Computed values

Formula, Space group, Method, Formation energy [eV atom⁻¹], experimental value
Rh3(AsO4)(PO4)2, "Cmcm, #63", r²SCAN, -1.50, -
Cs3SrBiZrTe3, "P2_1/c, #14", r²SCAN, -1.16, -
Cs3YSb2, "Ibam, #72", r²SCAN, -0.84, -
Ir2ZnSn2, "Pmmn, #59", GGA-PBEsol, -0.19, -
NaAg3Ti2Se6, "Cm, #8", r²SCAN+rVV10, -0.80, -
Ba2Mn3GaGeAs3, "P1, #1", r²SCAN, -0.78, -
Mg2HgTe3, P31, r²SCAN, -0.76, -
Ti6AuIn, "Pm-3, #200", r²SCAN, -0.28, -
Nd3ON2, P-3m1, r²SCAN, -2.14, -
ScH3, "Fm-3m, #225", r²SCAN, -0.49, -
Sm6ReO12, "P2_1/c, #14", r²SCAN, -3.34, -
Ti9Sn4O26, P42/mnm, B3LYP, -2.81, -
TiAg2C, I4/mmm, r²SCAN, -0.38, -
Cs4B6Sb11, "F23, #196", HSE, -0.23, -
Cs2SnSbF, R3m, r²SCAN+rVV10, -1.43, -
AgInTe2, "I-42d, #122", r²SCAN, -0.38, formation enthalpy -123 kJ/mol
NaSbN2, "R3m, #160", rev-vdW-DF2, 0.10, -
Ra3TeO6, "P2_1/c, #14", r²SCAN, -2.37, -
Ca2Al3C4, "C2/m, #12", r²SCAN, -0.29, -
Ti3S4, "P6_3/m, #176", r²SCAN, -1.66, -
RuOsSi4, Cmce, r²SCAN, -0.52, -
Ge2TeS, R3m, r²SCAN+rVV10, -0.09, -
TaNbGeSi3, "P4mm, #99", r²SCAN, -0.34, -
AlGe2N4, I-42d, r²SCAN, -0.32, -
Ca2LaTi3N6, "Pmmn, #59", r²SCAN, -1.66, -
HfMn2Co4Si, P4/mmm, r²SCAN, -0.37, -
SnTaS2, "P6_3/mmc, #194", r²SCAN+rVV10, -0.97, -
Tl2Zn3Te4, "C2/c, #15", r²SCAN, -0.46, -
La4LuSc2AlO12, P-1, r²SCAN, -3.73, -
Ge2AsSe2, R-3m, r²SCAN+rVV10, -0.15, -
K12WO6, "R-3, #148", r²SCAN, -1.25, -
CuZnAuSiTe4, "I-4, #82", HSE06+D3, -0.16, -